Sc₄Bi₂O [I4/mmm, No. 139] | PBEsol | bulk modulus B0: 88 GPa
BaAu3Ge [P4/nmm] | HSE06 | bulk modulus B0: 70 GPa
Sc₂Ge [P4/nmm, No. 129] | MACE-MPA-0 (machine-learned potential) | bulk modulus B0: 71 GPa
Pd₂Au₃In [Fddd, No. 70] | MACE-MPA-0 (machine-learned potential) | bulk modulus B0: 126 GPa
LaYZn₂In₂ [P-3m1, No. 164] | PET-MAD-S 1.6 (machine-learned potential) | bulk modulus B0: 65 GPa
Ga₄NP₂Sb [P3m1, No. 156] | MACE-MPA-0 (machine-learned potential) | bulk modulus B0: 60 GPa
Co5RuNi6Cu3 [P31m] | PET-OMat-S (machine-learned potential) | bulk modulus B0: 172 GPa
Ca₂RuZn₆ [P-3m1, No. 164] | PET-OMAD-S (machine-learned potential) | bulk modulus B0: 71 GPa
Rh₅Cu [C2/m, No. 12] | PBEsol | bulk modulus B0: 269 GPa
IrCoPtAl [P4mm] | PET-OMat-S (machine-learned potential) | bulk modulus B0: 199 GPa
Pd₃Au₈ [C2/m, No. 12] | EAM (force field) | bulk modulus B0: 173 GPa
SrMgAgZn [R3m, No. 160] | PBEsol | bulk modulus B0: 36 GPa